First-principles data

* ZnMoO4 (P2/c), Cu substituting for Zn, 1 in 4: PBEsol+U calculated HOMO-LUMO energy gap ΔEHL 1.522 eV
* In7N2PAs4 (Imm2), neutral P_i defect, supercell of 28 atoms: PBEsol (remark: doubtful: the moment doesn't fit the electron count, so bands are partly filled on this k-mesh) calculated HOMO-LUMO energy gap ΔEHL 0.000 eV
* ZrW2O8, As substituting for O (1-fold site) in a sheet, 1 in 24: HSE12s calculated HOMO-LUMO energy gap ΔEHL 1.266 eV, net spin magnetisation per cell 1 μ_B, maximum local spin moment 0.406 μ_B
* Mn2CoAl (F-43m), Au substituting for Co, 1 in 8: r²SCAN0 calculated HOMO-LUMO energy gap ΔEHL 0.000 eV, net spin magnetisation per cell 66 μ_B, maximum local spin moment 3.895 μ_B
* CsSbCl6 (R-3), neutral Cl vacancy, 32-atom cell: GW (G0W0@r²SCAN) calculated HOMO-LUMO energy gap ΔEHL 2.490 eV
* B5P2As2Sb (Imm2), Hg_B defect (next to 2 As and 2 Sb), 1-in-25 replacement: r²SCAN+D3(BJ) calculated HOMO-LUMO energy gap ΔEHL 0.000 eV
* CrVO4-type indium vanadate, Sc_V defect, 1-in-6 replacement: PBEsol calculated HOMO-LUMO energy gap ΔEHL 0.427 eV
* In4Al4As5Sb3 (Cm), neutral Sb_In defect (site 3 of 4), supercell of 32 atoms: HSE06 calculated HOMO-LUMO energy gap ΔEHL 0.000 eV
* Tl2SnTe5 (Fmmm), Bi substituting for Te (site 2 of 4), 1 in 20: r2SCAN calculated HOMO-LUMO energy gap ΔEHL 0.000 eV
* wurtzite-derived Zn2PN3, Pt_Zn defect, 1-in-12 replacement: PBEsol calculated HOMO-LUMO energy gap ΔEHL 0.523 eV
* La5Y3Sb8 (R-3m), neutral Va_La defect (site 3 of 3), supercell of 32 atoms: HSE06 calculated HOMO-LUMO energy gap ΔEHL 0.000 eV
* In4N2PAs (Pmm2), S_P defect, 1-in-4 replacement: LDA calculated HOMO-LUMO energy gap ΔEHL 0.000 eV
* AlVO4 (aluminium vanadate) (F-43m), P_O defect, 1-in-16 replacement: DD-RSH-CAM calculated HOMO-LUMO energy gap ΔEHL 4.728 eV, net spin magnetisation per cell 1 μ_B, maximum local spin moment 0.596 μ_B
* In3Al4As4Sb3 (P1), neutral Va_As defect (site 3 of 4), supercell of 42 atoms: vdW-DF3-opt1 calculated HOMO-LUMO energy gap ΔEHL 0.000 eV
* SnGe5 (P6_3mc): HISS calculated HOMO-LUMO energy gap ΔEHL 0.023 eV
* Ga2AlAsSb2 (Pm), Si_Ga defect (site 3 of 4), 1-in-8 replacement: optB88-vdW calculated HOMO-LUMO energy gap ΔEHL 0.000 eV
* PtPd12Sn3 (P4/mmm), Zn_Pd defect (site 2 of 5), 1-in-24 replacement: r²SCAN+SOC calculated HOMO-LUMO energy gap ΔEHL 0.000 eV
* Rb3ZnH5 (I4/mcm), Sb_Zn defect, 1-in-4 replacement: HSE06 calculated HOMO-LUMO energy gap ΔEHL 1.357 eV, net spin magnetisation per cell 1 μ_B, maximum local spin moment 0.225 μ_B
* CdHg2S3 (Cm), neutral Hg_S defect (next to 1 Cd and 3 Hg), supercell of 30 atoms: PBEsol (remark: doubtful) calculated HOMO-LUMO energy gap ΔEHL 0.103 eV
* Ga2Se3 (digallium triselenide) (C2/m), neutral Se_i defect, supercell of 30 atoms: LDA calculated HOMO-LUMO energy gap ΔEHL 0.182 eV, calculated largest eigenvalue gap in the neighborhood of the Fermi level 0.254 eV; vs experiment: undoped Ga2Se3 (phase not stated): band gap 1.9 eV
* Ga3P2As (P6_3mc), neutral Va_As defect, supercell of 36 atoms: PBEsol+D3(BJ) calculated HOMO-LUMO energy gap ΔEHL 0.000 eV
* Pb2HfTiO6 (P-1), N substituting for O (site 6 of 6), 1 in 24: r2SCAN calculated HOMO-LUMO energy gap ΔEHL 1.039 eV
* antifluorite lithia, Bi_Li defect, 1-in-32 replacement: LDA calculated HOMO-LUMO energy gap ΔEHL 1.334 eV
* chalcopyrite zinc tin antimonide: r2SCAN calculated HOMO-LUMO energy gap ΔEHL 0.166 eV
* InGa3AsSb3 (Pmm2), neutral As_Sb defect (site 3 of 3), supercell of 32 atoms: HSEsol calculated HOMO-LUMO energy gap ΔEHL 0.177 eV
* LiCO2 (P2_1/c), N_C defect, 1-in-8 replacement: DD-RSH-CAM calculated HOMO-LUMO energy gap ΔEHL 6.087 eV, net spin magnetisation per cell 1 μ_B, maximum local spin moment 0.385 μ_B
* Cd2Hg2SeTe3 (P-4m2), Al substituting for Hg, 25% Al: vdW-DF2 calculated HOMO-LUMO energy gap ΔEHL 0.000 eV
* Cd5Zn3Se6Te2 (R3m), Cu_Zn defect (site 1 of 3), 1-in-9 replacement: HSE06 calculated HOMO-LUMO energy gap ΔEHL 0.000 eV
* Cd2SnO4 (Pbam), Si substituting for Cd, 1 in 8: LDA calculated HOMO-LUMO energy gap ΔEHL 0.000 eV
* Zn4S3Te (Amm2), Bi_Te defect, 1-in-4 replacement: r²SCAN+D3(BJ) calculated HOMO-LUMO energy gap ΔEHL 0.000 eV
* Cs3Li2Br5 (Cm), S_Br defect (3-fold site), 1-in-15 replacement: LC-ωPBE calculated HOMO-LUMO energy gap ΔEHL 7.749 eV, net spin magnetisation per cell 1 μ_B, maximum local spin moment 0.656 μ_B
* MgCdZn2O4 (P2/m), Ag substituting for Cd, 1 in 4: HSE06 calculated HOMO-LUMO energy gap ΔEHL 0.000 eV